Q: What does r2SCAN give for Sc2TeSe (space group R3m)?
A: The visible light transmission (VLT) at 10 nm film thickness is 53 %, the quasi-static Q_LSPR (−ε_1/ε_2) at 633 nm is 0.05, the optical reflectance for 633 nm light is 38 %, the polarization contrast in reflectance at 633 nm is 17 points and the a* minus b* in the CIE L*a*b* colour space is 3.0.

Task: estimate the r2SCAN result for Pb4Sb2Te (space group R-3m).
Answer: visible light transmission (VLT) at 10 nm film thickness 8 %, quasi-static Q_LSPR (−ε_1/ε_2) at 350 nm 1.99, optical reflectance for 350 nm light 78 % and polarization contrast in reflectance at 350 nm 3 points

Task: estimate the r2SCAN+rVV10 result for Zr2TiS3Cl3 (space group P-1).
Answer: visible light transmission (VLT) at 10 nm film thickness 78 %, quasi-static Q_LSPR (−ε_1/ε_2) at 633 nm 0.00, optical reflectance for 633 nm light 29 % and polarization contrast in reflectance at 633 nm 26 points

Q: What does r2SCAN+D4 give for ZrTe2Se (space group P21/m)?
A: The visible light transmission (VLT) at 10 nm film thickness is 36 %, the width of the hyperbolic energy window is 0.00 eV, the C* (CIE L*C*h) is 3, the color coordinate L* is 72, the color coordinate a* is 0.00 and the b* color value (+ yellow, − blue) is 3.

Q: What does r2SCAN+rVV10 give for Ca3Y2Te3Se2 (space group R3m)?
A: The visible light transmission (VLT) at 10 nm film thickness is 80 %, the quasi-static Q_LSPR (−ε_1/ε_2) at 633 nm is 0.00, the optical reflectance for 633 nm light is 20 % and the polarization contrast in reflectance at 633 nm is 30 points.

Task: estimate the r2SCAN+D4 result for Zr2PTe2 (space group R-3m).
Answer: visible light transmission (VLT) at 10 nm film thickness 30 %, width of the hyperbolic energy window 0.26 eV, C* (CIE L*C*h) 4, color coordinate L* 70, color coordinate a* -3 and b* color value (+ yellow, − blue) 1

Task: estimate the r2SCAN result for ZnNi4O6 (space group Cmcm).
Answer: visible light transmission (VLT) at 10 nm film thickness 51 %, quasi-static Q_LSPR (−ε_1/ε_2) at 633 nm 0.00, optical reflectance for 633 nm light 25 %, polarization contrast in reflectance at 633 nm 7 points, avg. imaginary dielectric constant from band-to-band transitions (800–2500 nm) 12.7 and mean absorption cross section per unit volume of a small sphere in water at wavelengths from 700 to 1350 nm 9.8 μm² per μm³

Task: estimate the r2SCAN result for LiV2O4 spinel.
Answer: visible light transmission (VLT) at 10 nm film thickness 98 %, quasi-static Q_LSPR (−ε_1/ε_2) at 633 nm 0.00, optical reflectance for 633 nm light 4 %, polarization contrast in reflectance at 633 nm 0 points, avg. imaginary dielectric constant from band-to-band transitions (800–2500 nm) 10.4 and mean absorption cross section per unit volume of a small sphere in water at wavelengths from 700 to 1350 nm 19.6 μm² per μm³

Task: estimate the r2SCAN+rVV10 result for In8SbAs7 (space group F-43m).
Answer: visible light transmission (VLT) at 10 nm film thickness 33 %, quasi-static Q_LSPR (−ε_1/ε_2) at 532 nm 0.00, optical reflectance for 532 nm light 40 % and polarization contrast in reflectance at 532 nm 0 points

Q: What does r2SCAN+rVV10 give for Hg5Se4S (space group R3m)?
A: The visible light transmission (VLT) at 10 nm film thickness is 47 %, the quasi-static Q_LSPR (−ε_1/ε_2) at 633 nm is 0.00, the optical reflectance for 633 nm light is 30 %, the polarization contrast in reflectance at 633 nm is 0 points and the a* minus b* in the CIE L*a*b* colour space is -5.0.

Task: estimate the r2SCAN result for As2Se (space group C2/m).
Answer: visible light transmission (VLT) at 10 nm film thickness 11 %, quasi-static Q_LSPR (−ε_1/ε_2) at 633 nm 0.00, optical reflectance for 633 nm light 58 % and polarization contrast in reflectance at 633 nm 26 points

Q: What does r2SCAN give for Ca2C3 (space group I-43d)?
A: The visible light transmission (VLT) at 10 nm film thickness is 89 %, the quasi-static Q_LSPR (−ε_1/ε_2) at 633 nm is 0.88, the optical reflectance for 633 nm light is 54 % and the polarization contrast in reflectance at 633 nm is 0 points.